Relaxed structures from a DFT study of interstitial Li at the P core of the 30° Shockley partial in GaP (F-43m)

They can include metastable forms and reference structures, such as a clean host or a free molecule. Learned potentials proposed many of the starting structures, and made any amorphous part.

The defect in the dipole's cell (Ga288LiP288, charge +1), relaxed in r2SCAN:
577
Lattice="20.6184 -18.908 0.9328 19.5518 18.908 -0.8187 0 0 15.4207" pbc="T T T"
P 12.015 9.052 -0.342
Ga 27.621 9.824 -0.278
P 16.538 5.9 -0.174
Ga 25.443 6.669 -0.197
P 18.741 9.035 -0.155
P 25.411 9.027 -0.202
Ga 14.262 9.829 -0.222
Ga 20.97 9.815 -0.15
P 14.287 12.192 -0.196
P 21.074 2.741 -0.066
Ga 16.613 3.547 -0.113
Ga 23.293 3.529 -0.091
P 23.224 5.887 -0.144
Ga 18.773 6.678 -0.142
P 20.968 12.175 -0.117
Ga 16.529 12.972 -0.125
Ga 23.188 12.956 -0.146
P 23.208 15.317 -0.074
Ga 14.634 0.392 0.045
Ga 21.186 0.383 0.046
P 16.592 15.332 -0.042
Ga 18.832 16.133 -0.018
P 12.483 -0.468 0.096
Ga 25.829 -2.746 0.231
Ga 12.493 -2.836 0.262
P 28.168 -6.668 0.39
Ga 10.314 -6.071 0.445
P 10.342 -3.753 0.446
P 30.427 -3.448 0.389
Ga 30.407 -5.833 0.482
P 8.067 -6.742 0.568
Ga 5.858 -2.796 0.684
Ga 32.695 -2.7 0.827
P 5.899 -0.415 0.817
Ga 3.75 0.424 0.926
P 39.643 -0.407 1.06
Ga 37.438 0.396 1.118
P 32.869 -0.355 1.228
P 4.052 2.773 1.156
Ga 6.313 3.551 1.216
P 6.378 5.909 1.32
Ga 33.165 3.601 1.441
P 33.2 5.951 1.475
Ga 8.626 6.675 1.498
P 9.179 -0.623 1.592
P 10.992 2.678 1.622
P 30.953 2.885 1.608
Ga 28.76 6.726 1.609
P 28.743 9.073 1.629
Ga 10.893 9.866 1.561
Ga 13.245 3.568 1.692
P 13.165 5.912 1.659
P 26.56 5.9 1.723
Ga 15.413 6.688 1.737
P 15.389 9.045 1.72
Ga 24.302 9.808 1.735
P 17.734 2.744 1.837
P 24.408 2.746 1.84
Ga 26.618 3.538 1.776
P 19.888 5.89 1.794
Ga 22.114 6.671 1.784
P 22.08 9.029 1.773
Ga 17.627 9.825 1.771
P 17.637 12.184 1.805
P 24.292 12.166 1.764
Ga 19.868 12.97 1.821
P 28.888 -0.392 1.883
Ga 11.275 0.285 1.915
Ga 24.539 0.387 1.938
Ga 19.963 3.533 1.851
P 19.917 15.331 1.902
Ga 22.142 16.129 1.883
P 15.658 -0.404 2.024
P 22.325 -0.405 1.974
Ga 17.874 0.388 1.991
P 18.01 -16.143 2.121
Ga 20.231 -15.344 2.089
P 20.235 -3.545 2.107
Ga 15.785 -2.768 2.131
Ga 22.461 -2.762 2.11
P 20.294 -12.983 2.164
Ga 15.863 -12.185 2.22
Ga 22.523 -12.196 2.175
P 15.868 -9.828 2.243
P 22.548 -9.835 2.203
Ga 24.782 -9.05 2.246
Ga 18.088 -9.047 2.202
P 18.068 -6.687 2.186
P 24.777 -6.689 2.22
Ga 20.291 -5.905 2.171
P 13.577 -3.568 2.211
P 26.974 -3.536 2.2
Ga 29.206 -2.709 2.24
Ga 30.941 0.627 2.241
Ga 13.613 -5.934 2.259
Ga 27.013 -5.896 2.291
Ga 9.182 -2.911 2.298
P 29.278 -9.858 2.393
Ga 11.418 -9.081 2.369
P 11.404 -6.728 2.394
P 31.533 -6.665 2.445
Ga 6.953 -5.969 2.509
P 6.967 -3.615 2.56
Ga 7.193 0.388 2.63
Ga 33.786 -5.908 2.654
P 33.839 -3.548 2.736
Ga 36.104 -2.776 2.827
P 2.73 -0.409 2.86
Ga 0.531 0.403 2.917
P 36.339 -0.418 3.028
Ga 34.145 0.362 3.125
P 7.481 2.708 3.134
P 34.249 2.753 3.325
Ga 32.097 6.718 3.423
Ga 9.728 3.478 3.464
Ga 29.887 3.694 3.547
P 9.771 5.851 3.459
P 29.858 6.018 3.538
P 12.016 9.048 3.516
Ga 12.013 6.675 3.564
Ga 14.261 9.833 3.636
Ga 27.633 9.83 3.575
Li 12.142 1.982 3.693
P 14.393 2.767 3.721
P 27.728 2.756 3.697
P 16.534 5.903 3.687
P 23.232 5.89 3.71
Ga 18.775 6.68 3.716
Ga 25.45 6.68 3.656
P 18.744 9.038 3.701
P 25.417 9.038 3.652
Ga 20.975 9.82 3.705
P 14.278 12.198 3.662
P 20.98 12.182 3.737
Ga 16.522 12.973 3.735
Ga 23.204 12.967 3.709
Ga 27.803 0.373 3.827
P 21.08 2.744 3.788
Ga 23.296 3.531 3.763
Ga 16.659 3.556 3.756
P 16.575 15.333 3.823
P 23.254 15.333 3.779
Ga 18.813 16.131 3.843
P 19.008 -0.404 3.911
P 25.606 -0.406 3.905
Ga 14.519 0.372 3.934
Ga 21.217 0.387 3.892
P 21.331 -16.138 4.012
Ga 23.565 -15.338 4.024
Ga 19.12 -2.763 4.026
P 12.225 -0.441 4.03
Ga 16.902 -15.349 4.065
P 16.961 -12.984 4.132
P 23.637 -12.979 4.107
Ga 19.181 -12.196 4.1
P 19.198 -9.833 4.127
Ga 21.425 -9.049 4.126
P 21.411 -6.689 4.108
Ga 16.955 -5.912 4.115
Ga 23.642 -5.908 4.133
P 16.905 -3.551 4.055
P 23.589 -3.55 4.061
Ga 12.444 -2.823 4.134
Ga 25.819 -2.755 4.094
Ga 25.875 -12.194 4.171
P 25.914 -9.83 4.188
Ga 14.759 -9.056 4.182
P 14.739 -6.699 4.173
P 28.171 -6.665 4.244
P 30.441 -3.444 4.24
P 12.546 -9.846 4.265
Ga 28.156 -9.041 4.295
Ga 10.259 -5.912 4.311
Ga 30.413 -5.83 4.335
P 10.216 -3.512 4.321
P 8.06 -6.721 4.424
Ga 5.931 -2.794 4.536
P 6.182 -0.424 4.633
Ga 32.732 -2.732 4.67
Ga 31.01 0.624 4.722
Ga 3.932 0.397 4.75
P 39.579 -0.408 4.932
Ga 37.378 0.399 5.001
P 4.086 2.76 5.003
P 33.061 -0.412 5.073
Ga 6.335 3.54 5.065
P 6.39 5.903 5.165
Ga 33.186 3.607 5.276
P 33.208 5.955 5.331
P 30.989 2.87 5.425
Ga 8.633 6.671 5.354
Ga 10.893 9.868 5.417
P 13.156 5.903 5.528
Ga 28.755 6.734 5.489
P 28.741 9.079 5.493
P 10.925 2.706 5.569
Ga 26.609 3.542 5.613
P 19.891 5.89 5.65
P 26.556 5.904 5.578
Ga 15.408 6.684 5.605
Ga 22.117 6.671 5.637
P 15.387 9.042 5.574
P 22.08 9.028 5.629
Ga 17.627 9.822 5.626
Ga 24.301 9.806 5.591
P 24.288 12.162 5.625
P 29.066 -0.341 5.729
P 17.741 2.747 5.706
P 24.401 2.746 5.697
Ga 19.968 3.534 5.708
Ga 13.235 3.557 5.665
P 17.64 12.182 5.656
Ga 19.871 12.97 5.672
P 19.923 15.331 5.747
Ga 22.148 16.135 5.723
P 15.681 -0.41 5.841
P 22.303 -0.407 5.845
Ga 17.89 0.389 5.814
Ga 24.507 0.387 5.818
Ga 20.22 -15.342 5.948
P 17.996 -16.141 5.979
P 20.29 -12.981 6.02
Ga 22.518 -12.188 6.032
P 18.066 -6.686 6.047
Ga 20.29 -5.906 6.03
P 13.581 -3.571 6.047
P 20.232 -3.547 5.969
Ga 15.788 -2.773 5.972
Ga 22.456 -2.763 5.969
Ga 15.868 -12.182 6.075
P 15.869 -9.825 6.103
P 22.549 -9.828 6.058
Ga 18.089 -9.046 6.06
Ga 24.784 -9.044 6.104
P 24.785 -6.681 6.076
Ga 13.617 -5.936 6.101
Ga 27.024 -5.883 6.144
P 26.996 -3.518 6.052
Ga 29.235 -2.677 6.088
Ga 11.154 0.356 6.072
P 29.28 -9.861 6.247
Ga 11.419 -9.083 6.192
P 11.407 -6.732 6.188
P 31.531 -6.663 6.302
Ga 6.949 -5.976 6.377
Ga 9.153 -2.895 6.375
Ga 33.782 -5.905 6.52
P 6.947 -3.627 6.454
P 33.826 -3.544 6.615
Ga 36.087 -2.764 6.694
P 2.763 -0.401 6.651
Ga 0.557 0.404 6.724
Ga 7.072 0.409 6.685
P 36.269 -0.402 6.925
Ga 34.058 0.421 7.048
P 7.45 2.74 7.018
P 9.142 -0.601 7.066
P 34.236 2.785 7.192
P 9.763 5.863 7.325
Ga 32.089 6.724 7.277
Ga 9.715 3.493 7.413
Ga 29.894 3.59 7.382
P 29.874 5.949 7.384
Ga 12.009 6.683 7.432
P 12.015 9.054 7.372
Ga 27.621 9.826 7.433
P 27.71 2.772 7.542
P 16.54 5.903 7.544
Ga 25.443 6.67 7.514
P 25.412 9.028 7.509
Ga 14.263 9.831 7.492
P 14.287 12.193 7.515
Ga 27.881 0.42 7.62
P 14.391 2.744 7.585
P 21.076 2.741 7.649
Ga 23.294 3.53 7.621
Ga 16.617 3.55 7.614
P 23.225 5.888 7.567
Ga 18.775 6.68 7.572
P 18.743 9.037 7.557
Ga 20.971 9.817 7.561
P 20.969 12.176 7.594
Ga 16.53 12.973 7.586
Ga 23.189 12.958 7.565
P 23.21 15.318 7.637
P 25.667 -0.394 7.731
P 16.592 15.333 7.669
Ga 18.832 16.134 7.693
P 18.969 -0.401 7.776
Ga 14.63 0.393 7.769
Ga 21.186 0.383 7.757
P 21.338 -16.138 7.857
Ga 16.902 -15.345 7.927
Ga 23.573 -15.34 7.868
P 16.887 -3.546 7.915
P 23.598 -3.543 7.913
Ga 19.106 -2.76 7.883
Ga 25.829 -2.747 7.941
P 12.475 -0.446 7.852
P 16.961 -12.982 7.99
P 23.641 -12.981 7.953
Ga 19.182 -12.195 7.957
Ga 25.882 -12.204 8.021
P 19.202 -9.833 7.983
P 25.915 -9.837 8.041
Ga 14.748 -9.053 8.038
Ga 21.428 -9.047 7.983
P 14.724 -6.693 8.031
P 21.416 -6.687 7.963
Ga 16.944 -5.908 7.972
Ga 23.648 -5.903 7.987
Ga 12.49 -2.817 7.989
P 12.527 -9.826 8.12
Ga 28.155 -9.045 8.149
P 28.168 -6.669 8.1
P 30.427 -3.448 8.099
Ga 10.314 -6.065 8.159
Ga 30.408 -5.833 8.193
P 10.344 -3.747 8.164
P 8.068 -6.739 8.279
Ga 5.859 -2.792 8.398
Ga 32.695 -2.7 8.538
P 5.902 -0.413 8.534
Ga 3.753 0.424 8.639
P 39.642 -0.406 8.77
Ga 37.438 0.396 8.828
P 32.869 -0.355 8.938
P 4.053 2.773 8.868
Ga 6.315 3.548 8.938
P 6.381 5.909 9.032
Ga 33.165 3.602 9.151
P 33.2 5.951 9.185
Ga 8.63 6.675 9.219
P 9.209 -0.604 9.328
P 10.986 2.698 9.35
P 30.953 2.885 9.318
Ga 28.76 6.726 9.319
P 28.743 9.073 9.34
Ga 10.892 9.868 9.275
P 13.164 5.899 9.377
P 26.561 5.9 9.433
P 15.388 9.044 9.432
Ga 24.302 9.809 9.446
Ga 13.213 3.542 9.46
Ga 26.618 3.538 9.487
P 19.888 5.89 9.506
Ga 15.406 6.685 9.456
Ga 22.114 6.671 9.495
P 22.081 9.03 9.484
Ga 17.626 9.824 9.482
P 17.637 12.184 9.516
P 24.294 12.168 9.475
Ga 19.868 12.97 9.532
P 28.888 -0.392 9.593
Ga 24.539 0.387 9.648
P 17.732 2.747 9.559
P 24.409 2.746 9.551
Ga 19.958 3.533 9.565
P 19.917 15.331 9.612
Ga 22.141 16.129 9.593
P 15.653 -0.401 9.746
P 22.325 -0.405 9.685
Ga 11.299 0.369 9.702
Ga 17.866 0.391 9.703
P 18.01 -16.143 9.831
Ga 20.231 -15.344 9.799
P 20.235 -3.545 9.817
Ga 15.78 -2.762 9.843
Ga 22.46 -2.762 9.82
P 20.295 -12.983 9.874
Ga 15.863 -12.185 9.93
Ga 22.523 -12.196 9.886
P 22.548 -9.834 9.913
Ga 18.088 -9.047 9.912
P 18.068 -6.687 9.896
P 24.778 -6.689 9.931
Ga 20.291 -5.904 9.882
P 13.575 -3.565 9.929
P 26.974 -3.536 9.91
P 15.868 -9.828 9.953
Ga 24.782 -9.05 9.957
Ga 13.612 -5.928 9.971
Ga 27.013 -5.896 10.001
Ga 9.186 -2.896 10.016
Ga 29.206 -2.709 9.95
Ga 30.941 0.627 9.951
P 29.278 -9.857 10.106
Ga 11.419 -9.081 10.079
P 11.405 -6.729 10.105
P 31.533 -6.663 10.156
Ga 6.955 -5.964 10.22
P 6.972 -3.611 10.27
Ga 7.207 0.391 10.341
Ga 33.786 -5.907 10.365
P 33.839 -3.547 10.447
Ga 36.104 -2.776 10.537
P 2.729 -0.409 10.57
Ga 0.53 0.404 10.627
P 36.339 -0.418 10.738
Ga 34.145 0.362 10.835
P 7.495 2.71 10.847
P 34.248 2.753 11.036
Ga 32.097 6.717 11.133
Ga 9.768 3.453 11.194
P 9.773 5.84 11.173
P 29.858 6.018 11.248
P 12.015 9.048 11.227
Ga 29.887 3.694 11.257
Ga 12.01 6.673 11.276
Ga 14.259 9.833 11.347
Ga 27.632 9.83 11.285
P 14.353 2.742 11.419
P 27.728 2.756 11.408
P 16.531 5.891 11.396
P 23.232 5.89 11.42
Ga 18.767 6.675 11.426
Ga 25.45 6.68 11.366
P 18.742 9.034 11.411
P 25.417 9.038 11.363
Ga 20.972 9.818 11.416
P 14.279 12.198 11.373
P 20.979 12.18 11.447
Ga 16.521 12.973 11.445
Ga 23.203 12.967 11.419
Ga 27.803 0.373 11.537
P 21.08 2.743 11.499
Ga 16.594 3.534 11.463
Ga 23.295 3.531 11.473
P 16.575 15.333 11.534
P 23.254 15.333 11.489
P 19.007 -0.403 11.621
P 25.606 -0.406 11.615
Ga 14.475 0.391 11.641
Ga 21.215 0.386 11.602
Ga 18.812 16.131 11.553
P 21.33 -16.138 11.722
Ga 23.564 -15.338 11.734
Ga 19.118 -2.761 11.736
P 12.231 -0.422 11.74
Ga 16.902 -15.349 11.775
P 16.961 -12.984 11.842
P 23.638 -12.979 11.817
Ga 19.181 -12.196 11.81
P 19.198 -9.833 11.837
Ga 21.425 -9.049 11.837
P 21.411 -6.689 11.818
Ga 16.955 -5.911 11.825
Ga 23.642 -5.908 11.843
P 16.904 -3.551 11.765
P 23.588 -3.55 11.771
Ga 12.439 -2.78 11.842
Ga 25.819 -2.756 11.804
Ga 25.877 -12.195 11.882
P 25.914 -9.83 11.899
Ga 14.759 -9.058 11.892
P 14.74 -6.702 11.88
P 12.546 -9.847 11.975
Ga 28.155 -9.04 12.006
P 28.171 -6.664 11.955
Ga 10.26 -5.911 12.021
Ga 30.412 -5.829 12.046
P 10.222 -3.517 12.03
P 30.441 -3.444 11.95
P 8.06 -6.722 12.134
Ga 5.93 -2.794 12.244
P 6.178 -0.424 12.338
Ga 32.732 -2.732 12.38
Ga 31.01 0.624 12.433
Ga 3.932 0.397 12.459
P 39.578 -0.408 12.642
Ga 37.377 0.399 12.712
P 4.084 2.759 12.712
P 33.061 -0.412 12.784
Ga 6.336 3.536 12.767
P 6.39 5.901 12.875
Ga 33.186 3.607 12.986
P 33.208 5.955 13.042
P 30.989 2.869 13.135
Ga 8.635 6.671 13.057
Ga 10.892 9.869 13.125
P 10.945 2.669 13.217
P 13.151 5.88 13.23
Ga 28.755 6.733 13.199
P 28.741 9.078 13.203
Ga 13.193 3.515 13.305
Ga 26.609 3.542 13.323
P 26.556 5.903 13.288
Ga 15.397 6.674 13.305
Ga 22.114 6.669 13.347
P 15.384 9.036 13.283
P 22.079 9.027 13.339
Ga 17.623 9.819 13.335
Ga 24.3 9.804 13.301
P 24.287 12.16 13.335
P 29.066 -0.341 13.439
P 17.735 2.746 13.403
P 24.401 2.745 13.407
Ga 19.96 3.532 13.414
P 19.889 5.888 13.358
P 17.639 12.179 13.366
Ga 19.87 12.968 13.382
Ga 22.148 16.134 13.432
P 15.676 -0.408 13.536
Ga 17.882 0.391 13.521
Ga 24.507 0.386 13.528
P 19.923 15.33 13.457
P 22.303 -0.407 13.555
P 17.996 -16.141 13.69
Ga 20.22 -15.341 13.658
P 20.29 -12.981 13.731
Ga 22.518 -12.188 13.742
Ga 20.289 -5.905 13.74
P 13.581 -3.579 13.742
P 20.232 -3.547 13.678
Ga 15.783 -2.769 13.68
Ga 22.455 -2.763 13.68
Ga 11.163 0.355 13.734
Ga 15.868 -12.182 13.785
P 15.869 -9.826 13.813
P 22.548 -9.828 13.768
Ga 18.088 -9.046 13.77
Ga 24.784 -9.043 13.814
P 18.066 -6.686 13.756
P 24.785 -6.681 13.786
Ga 13.618 -5.938 13.807
P 26.996 -3.518 13.762
Ga 29.235 -2.677 13.799
Ga 11.419 -9.086 13.901
P 11.407 -6.736 13.896
Ga 27.023 -5.883 13.855
P 29.28 -9.86 13.957
P 31.53 -6.662 14.012
Ga 6.948 -5.978 14.085
Ga 9.152 -2.901 14.074
Ga 33.782 -5.905 14.23
P 6.945 -3.629 14.163
P 33.827 -3.544 14.325
Ga 36.087 -2.765 14.404
P 2.761 -0.402 14.359
Ga 0.556 0.404 14.434
Ga 7.071 0.405 14.386
P 36.269 -0.402 14.636
P 7.448 2.735 14.724
P 9.144 -0.606 14.751
Ga 34.058 0.421 14.759
P 34.236 2.785 14.902
Ga 9.725 3.486 15.018
P 9.764 5.858 15.031
Ga 32.089 6.723 14.987
Ga 29.895 3.59 15.092
P 29.873 5.949 15.094
Ga 12.009 6.68 15.122
Ga 27.881 0.419 15.33
P 14.386 2.738 15.254
P 27.71 2.772 15.253
P 25.667 -0.394 15.441
P 18.969 -0.402 15.482
P 21.338 -16.139 15.567
Ga 16.902 -15.345 15.638
Ga 23.573 -15.341 15.575
P 16.887 -3.546 15.621
P 23.598 -3.543 15.624
Ga 19.106 -2.76 15.592
P 16.961 -12.982 15.7
P 23.64 -12.981 15.663
Ga 19.182 -12.195 15.668
Ga 25.881 -12.204 15.727
P 19.201 -9.833 15.693
Ga 14.748 -9.054 15.749
Ga 21.428 -9.047 15.693
P 14.724 -6.694 15.739
P 21.416 -6.687 15.673
Ga 16.944 -5.908 15.682
Ga 23.647 -5.903 15.698
P 12.527 -9.827 15.831
P 25.914 -9.837 15.751
Ga 28.155 -9.044 15.857
